First-principles data

MnNi₂ [#164] | r2SCAN meta-GGA | DOS within ~0.2 eV of E_F 1.654 states/eV per atom | mean carrier speed at the Fermi energy 2.623 10⁵ m/s
PdNi₃Si₄ [#6], uniaxial [001] strain of +1% | GGA-PBEsol | DOS within ~0.2 eV of E_F 0.298 states/eV per atom | E_strained − E_unstrained 0.656 meV/atom | applied uniaxial stress (σ > 0 for tension) 1.262 GPa
IrSn₂ [#225], P = 3 GPa | r2SCAN meta-GGA | DOS within ~0.2 eV of E_F 0.382 states/eV per atom | mean carrier speed at the Fermi energy 8.350 10⁵ m/s
Pb₂HgH₆ [#139] | AM05 | DOS within ~0.2 eV of E_F 0.193 states/eV per atom
MoWO₅ [#38] | r2SCAN meta-GGA | DOS within ~0.2 eV of E_F 0.208 states/eV per atom | spin polarization near the Fermi level 24.10 % | maximum local spin moment 0.811 μB
Mn₂NiCd [#123] | GGA-PBE | DOS within ~0.2 eV of E_F 0.736 states/eV per atom | mean carrier speed at the Fermi energy 3.720 10⁵ m/s | spin polarization near the Fermi level -46.55 % | maximum local spin moment 3.589 μB
beta-tin silicon [#141] | TPSS | DOS within ~0.2 eV of E_F 0.352 states/eV per atom | mean carrier speed at the Fermi energy 12.57 10⁵ m/s
NaSn₂As₂ [#166], -1.5% equibiaxial strain in (0001) | GGA-PBEsol | DOS within ~0.2 eV of E_F 0.311 states/eV per atom | E_strained − E_unstrained 4.198 meV/atom | ⟨σ_∥⟩ (tension positive) -1.747 GPa
Pt₆GeSi₂ [#157] | GGA-PBE | DOS within ~0.2 eV of E_F 0.184 states/eV per atom
fcc lead | rev-vdW-DF2 | DOS within ~0.2 eV of E_F 0.520 states/eV per atom | mean carrier speed at the Fermi energy 13.85 10⁵ m/s
MnFeCo₃Pd₃ [#47], +3% [100]/[001] shear strain | DFT-LDA | DOS within ~0.2 eV of E_F 1.273 states/eV per atom | spin polarization near the Fermi level -2.88 % | maximum local spin moment 2.848 μB | E_strained − E_unstrained 4.738 meV/atom | shear stress τ 4.228 GPa
PtNiCu2 [R-3m] | LAK (remark: doubtful) | DOS within ~0.2 eV of E_F 0.602 states/eV per atom
CaCuAlSb₂ [#156], +1.5% equibiaxial strain in (0001) | GGA-PBE | DOS within ~0.2 eV of E_F 0.091 states/eV per atom
HfNbGa₄ [#47] | GGA-PBE | DOS within ~0.2 eV of E_F 0.444 states/eV per atom
FeCoPdNi [Pmmm], -3% biaxial strain in the (100) plane | GGA-PBE | DOS within ~0.2 eV of E_F 0.732 states/eV per atom | spin polarization near the Fermi level -59.12 % | maximum local spin moment 2.833 μB
HfZrAs₂Br₂, atomically thin sheet | GGA-PBE (remark: doubtful) | DOS within ~0.2 eV of E_F 0.205 states/eV per atom
ScHf₂Nb [#25], -3% biaxial strain parallel to (001), zero out-of-plane strain | MS2 | DOS within ~0.2 eV of E_F 0.895 states/eV per atom | mean carrier speed at the Fermi energy 3.063 10⁵ m/s | E_strained − E_unstrained 33.65 meV/atom | ⟨σ_∥⟩ (tension positive) -8.719 GPa
Sr₂BiNbO₆ [#123], P = 10 GPa | GGA-PBE | DOS within ~0.2 eV of E_F 0.131 states/eV per atom
PbSiCSn [#156] | DFT-LDA | DOS within ~0.2 eV of E_F 0.311 states/eV per atom
HfCrN₂ [#187] | GGA-PBEsol | DOS within ~0.2 eV of E_F 0.522 states/eV per atom | spin polarization near the Fermi level 30.33 % | Voigt–Reuss–Hill shear modulus 67.13 GPa | isotropic Young's modulus in the Voigt–Reuss–Hill (VRH) scheme 185.3 GPa | elastic tensor component C11 430.1 GPa | elastic tensor component C12 134.9 GPa
CaS₃ (calcium trisulfide) [#25], P = 2 GPa | GGA-PBEsol (remark: doubtful) | DOS within ~0.2 eV of E_F 0.153 states/eV per atom
C54-titanium disilicide, +1% equibiaxial strain in (001) | GGA-PBEsol | DOS within ~0.2 eV of E_F 0.371 states/eV per atom
Sr2MnFeO6 [Fm-3m] | GGA-PBEsol (remark: doubtful) | DOS within ~0.2 eV of E_F 0.312 states/eV per atom | spin polarization near the Fermi level 45.54 %
Ag₂In₃ [#12] | r2SCAN+rVV10 | DOS within ~0.2 eV of E_F 0.326 states/eV per atom